Computed values

gold copper gallium sulfide (AuCu2GaS4) in I-42m, -2% isotropic strain within the (001) plane / r²SCAN / lattice parameter a 5.291 Å / unit-cell parameter c 10.80 Å / crystallographic density D_x 5.735 g cm⁻³ / nearest-neighbor distance averaged over all atoms 2.285 Å / minimum distance from Ga to its nearest neighbors 2.286 Å / largest Ga–ligand distance in the first coordination shell 2.286 Å
In2Ga2P3As in I-4m2 / PBEsol / formation energy from the elements -0.25 eV atom⁻¹
SbGaSeTe2 in R3m, at 1 GPa / r²SCAN+rVV10 / near-Fermi-level density of states (DOS, window half-width ≈ 0.2 eV) 0.122 states/eV per atom
Ga3InAsP3 in Amm2 / r²SCAN / volume per atom 22.2 Å³ per atom